Computed values

| crystal | space group | functional | remark | net magnetic moment [μB/atom] |
|---|---|---|---|---|
| cristobalite-type BPO₄ | I4̄ | PBE0 | - | 0.0 |
| alpha-WSi₂ | - | r2SCAN meta-GGA | - | 0.0 |
| TiRuO₄ | Pmn2₁ | r2SCAN+U | - | 0.0 |
| Ni₂MoO₆ | P1 | r2SCAN+U | - | 0.0 |
| beta-TaON | P2₁/c | B3LYP | - | 0.0 |
| Sr2RuO5 | P4/mcc | r2SCAN meta-GGA | - | 0.0 |
| Ta₄Nb₂C₅ | C2/m | r2SCAN meta-GGA | - | 0.0 |
| RbFe₃V₂O₁₀ | R3 | r2SCAN+U | the magnetic order is undecided | 0.0 |